DFT results

compound  symmetry  method  result
Zn4B6O12S  I-43m  DFT-r2SCAN  average volume of zinc atoms by Bader partitioning 10.4 Å^3; average volume of boron atoms by Bader partitioning 1.2 Å^3; average volume of oxygen atoms by Bader partitioning 12.2 Å^3; average volume of sulfur atoms by Bader partitioning 26.1 Å^3
Cu6AlO8Cl  R-3m  DFT-r2SCAN  average volume of copper atoms by Bader partitioning 10.1 Å^3; average volume of aluminum atoms by Bader partitioning 3.7 Å^3; average volume of chlorine atoms by Bader partitioning 26.5 Å^3; average volume of oxygen atoms by Bader partitioning 11.0 Å^3
cobalt molybdenum fluoride (CoMoF6)  R-3  r²SCAN+U  formation energy per atom -2.59 eV/atom
intermetallic MnFe2Pt5  Cmmm  r²SCAN+SOC  magnetic anisotropy constant K 3.78 MJ/m³; magnetocrystalline anisotropy (MCA) 0.91 meV per magnetic atom